Ag4 Pt4 Sc1 Y3 (Cm), +2.4% uniaxial deformation along [100] | r²SCAN+SOC | DOS near E_F (about ±0.4 eV) 0.441 states/eV per atom
Lu9Al3O2 (P-3m1), on the lattice of Sc9Al3O2 | BEEF-vdW | DOS near E_F (about ±0.4 eV) 0.629 states/eV per atom
Co3 Fe2 Ir1 Ti6 (I4mm), biaxially strained by -1.5% in the (110) plane | DFT (r2SCAN) (remark: doubtful) | DOS near E_F (about ±0.4 eV) 0.558 states/eV per atom | spin polarization near E_F 53.69 % | largest local spin magnetic moment μ_spin 1.454 μ_B | strain-induced change in total energy 6.200 meV atom⁻¹ | average in-plane stress (tensile positive) -4.894 GPa
Se8 Sn2 Ta1 Zr1 (P2/m) | rev-vdW-DF2 | DOS near E_F (about ±0.4 eV) 0.318 states/eV per atom
pyrochlore PbSnO3, 6 GPa | r²SCAN+D3(BJ) | DOS near E_F (about ±0.4 eV) 0.538 states/eV per atom
OsGaO4 (P21/c), +0.5% biaxial strain in the (100) plane | DFT (PBEsol) | DOS near E_F (about ±0.4 eV) 0.561 states/eV per atom | strain-induced change in total energy 0.609 meV atom⁻¹ | average in-plane stress (tensile positive) 2.045 GPa
In4 Pb1 Pd6 Sn1 (C2/m) | DFT (r2SCAN) | DOS near E_F (about ±0.4 eV) 0.298 states/eV per atom
Co2 Nb1 (P63/mmc), -1.5% uniaxial deformation along [0001] | MS0 | DOS near E_F (about ±0.4 eV) 1.013 states/eV per atom | spin polarization near E_F 10.37 % | largest local spin magnetic moment μ_spin 1.382 μ_B